Calculations on Co1 Fe6 In1 (P4/mmm, no. 123) with r²SCAN yield a calculated density of 8.31 g/cm3, a signed distance to the hull of all other phases (positive above) of 93 meV per atom, an atomization energy per atom of 4.36 eV atom⁻¹ and a N(EF) of 0.29 per eV per atom.

With r²SCAN, we obtain for Ga1 Tc1 Ti1 (I4mm, no. 107) a calculated density of 8.05 g/cm3, a signed distance to the hull of all other phases (positive above) of -70 meV per atom and an atomization energy per atom of 5.18 eV atom⁻¹.

With r2SCAN+rVV10, we obtain for Ca1 O5 Si2 (P-1, no. 2) a calculated density of 3.59 g/cm3, a signed distance to the hull of all other phases (positive above) of 37 meV per atom and an atomization energy per atom of 6.44 eV atom⁻¹.

Calculations on Nb2CrB2 (P4/mbm) with r²SCAN yield a calculated density of 7.54 g/cm3, a signed distance to the hull of all other phases (positive above) of 23 meV per atom, an atomization energy per atom of 6.40 eV atom⁻¹ and a N(EF) of 0.27 per eV per atom.

With r²SCAN, we obtain for NaBa2O (Cmme) a calculated density of 2.87 g/cm3, a signed distance to the hull of all other phases (positive above) of -32 meV per atom, an atomization energy per atom of 3.42 eV atom⁻¹ and a N(EF) of 0.50 per eV per atom.

With r²SCAN, we obtain for Heusler MgNi2In a calculated density of 7.45 g/cm3, a signed distance to the hull of all other phases (positive above) of 16 meV per atom, an atomization energy per atom of 3.53 eV atom⁻¹ and a N(EF) of 0.57 per eV per atom.

Calculations on Ba1 Cu9 Sn4 (I4/mcm, no. 140) with r²SCAN yield a calculated density of 8.37 g/cm3, a signed distance to the hull of all other phases (positive above) of -3 meV per atom, an atomization energy per atom of 3.72 eV atom⁻¹ and a N(EF) of 0.18 per eV per atom.

Calculations on CaAuO2 (C2/m) with r²SCAN yield a calculated density of 7.96 g/cm3, a signed distance to the hull of all other phases (positive above) of 82 meV per atom and an atomization energy per atom of 4.49 eV atom⁻¹.

With r²SCAN, we obtain for Ag1 Ga2 Na1 O4 (I-4, no. 82) a calculated density of 5.24 g/cm3, a signed distance to the hull of all other phases (positive above) of 49 meV per atom and an atomization energy per atom of 4.32 eV atom⁻¹.

Calculations on Ba7 O48 Rh1 Ta16 (P-31m, no. 162) with r2SCANh yield a calculated density of 7.18 g/cm3 and a signed distance to the hull of all other phases (positive above) of 58 meV per atom.

With r²SCAN, we obtain for C37 Hf6 Nb30 (P-31m, no. 162) (without spin polarization) a calculated density of 8.55 g/cm3, an atomization energy per atom of 7.65 eV atom⁻¹ and a N(EF) of 0.309 per eV per atom.

With r2SCAN+rVV10, we obtain for Be2 Cd1 Se3 (Fdd2, no. 43) a calculated density of 5.00 g/cm3, a signed distance to the hull of all other phases (positive above) of 46 meV per atom and an atomization energy per atom of 3.69 eV atom⁻¹.

With r²SCAN, we obtain for Cu4 Ge4 Sr3 (Immm, no. 71) a calculated density of 6.04 g/cm3, a signed distance to the hull of all other phases (positive above) of 141 meV per atom, an atomization energy per atom of 3.64 eV atom⁻¹ and a N(EF) of 0.58 per eV per atom.

Calculations on Ti5Sn3O (P63/mcm) with r²SCAN yield a calculated density of 6.77 g/cm3, a signed distance to the hull of all other phases (positive above) of 15 meV per atom, an atomization energy per atom of 4.90 eV atom⁻¹ and a N(EF) of 0.61 per eV per atom.

Calculations on N2 Sc1 Ti2 (R-3m, no. 166) with r²SCAN yield a calculated density of 4.68 g/cm3, an atomization energy per atom of 6.29 eV atom⁻¹ and a N(EF) of 0.554 per eV per atom.

Calculations on Ce2NiRh3 (R-3m) with r2SCAN+rVV10 yield a calculated density of 10.70 g/cm3, a signed distance to the hull of all other phases (positive above) of -10 meV per atom, an atomization energy per atom of 5.85 eV atom⁻¹ and a N(EF) of 0.96 per eV per atom.

With r²SCAN, we obtain for Co13 Fe4 Sm2 (R3m, no. 160) a calculated density of 8.63 g/cm3, a signed distance to the hull of all other phases (positive above) of 58 meV per atom and a N(EF) of 0.79 per eV per atom.

With r²SCAN, we obtain for LaScSi (I4/mmm) (no spin) a calculated density of 4.60 g/cm3, an atomization energy per atom of 4.88 eV atom⁻¹ and a N(EF) of 1.191 per eV per atom.

With r2SCAN+rVV10, we obtain for Zr5CoSb3 (P63/mcm) a calculated density of 7.93 g/cm3, a signed distance to the hull of all other phases (positive above) of 10 meV per atom, an atomization energy per atom of 5.57 eV atom⁻¹ and a N(EF) of 0.53 per eV per atom.

With r²SCAN, we obtain for Pt1 Sn1 Te1 (Pca21, no. 29) a calculated density of 10.46 g/cm3, a signed distance to the hull of all other phases (positive above) of -93 meV per atom and an atomization energy per atom of 4.28 eV atom⁻¹.

With r²SCAN, we obtain for Si1 W1 (P4/nmm, no. 129) a calculated density of 12.58 g/cm3, a signed distance to the hull of all other phases (positive above) of 6 meV per atom, an atomization energy per atom of 6.55 eV atom⁻¹ and a N(EF) of 0.19 per eV per atom.

With r²SCAN, we obtain for strontium tungstate (SrWO4) (P4/nbm, no. 125) (without spin polarization) a calculated density of 6.38 g/cm3 and an atomization energy per atom of 6.37 eV atom⁻¹. Experiment gives SrWO4 (tetragonal, I41/a) a density of 6.372 g/cm³ (X-ray).

With r²SCAN, we obtain for As1 Ba1 In1 (P4/nmm, no. 129) a calculated density of 5.13 g/cm3, a signed distance to the hull of all other phases (positive above) of 121 meV per atom, an atomization energy per atom of 3.33 eV atom⁻¹ and a N(EF) of 0.22 per eV per atom.

Calculations on As1 Cd1 In1 S1 (R3m, no. 160) with r2SCAN+rVV10 yield a calculated density of 5.20 g/cm3, a signed distance to the hull of all other phases (positive above) of 20 meV per atom and an atomization energy per atom of 3.07 eV atom⁻¹.

Calculations on Mg3 Sc1 (Pm-3m, no. 221) with r²SCAN yield a calculated density of 2.14 g/cm3, a signed distance to the hull of all other phases (positive above) of -7 meV per atom, an atomization energy per atom of 2.32 eV atom⁻¹ and a N(EF) of 0.97 per eV per atom.

Calculations on Sb3 Y5 (P63/mcm, no. 193) with PBEsol yield a calculated density of 6.33 g/cm3, a signed distance to the hull of all other phases (positive above) of -53 meV per atom and a N(EF) of 0.89 per eV per atom.

Calculations on Cu6 Ga1 Pd12 (R-3, no. 148) with r²SCAN yield a calculated density of 10.87 g/cm3, a signed distance to the hull of all other phases (positive above) of 33 meV per atom, an atomization energy per atom of 4.12 eV atom⁻¹ and a N(EF) of 0.65 per eV per atom.

With r²SCAN, we obtain for N4 Sc2 Zr3 (R-3m, no. 166) (without spin polarization) a calculated density of 5.90 g/cm3, an atomization energy per atom of 6.74 eV atom⁻¹ and a N(EF) of 0.464 per eV per atom.

With r²SCAN, we obtain for Cu1 Ir1 Zr1 (Imma, no. 74) a calculated density of 12.25 g/cm3, a signed distance to the hull of all other phases (positive above) of 94 meV per atom, an atomization energy per atom of 6.12 eV atom⁻¹ and a N(EF) of 0.55 per eV per atom.

Calculations on ilmenite-type CuVO3 (R-3, no. 148) with r²SCAN yield a calculated density of 5.47 g/cm3, a signed distance to the hull of all other phases (positive above) of -6 meV per atom and an atomization energy per atom of 5.32 eV atom⁻¹.

Calculations on Rh2 S6 Ta9 (P-62m, no. 189) with r²SCAN yield a calculated density of 10.67 g/cm3, a signed distance to the hull of all other phases (positive above) of 42 meV per atom, an atomization energy per atom of 6.73 eV atom⁻¹ and a N(EF) of 0.38 per eV per atom.

Calculations on Bi1 O7 Sr4 (P21, no. 4) with r2SCAN+rVV10 yield a calculated density of 5.83 g/cm3 and an atomization energy per atom of 4.93 eV atom⁻¹.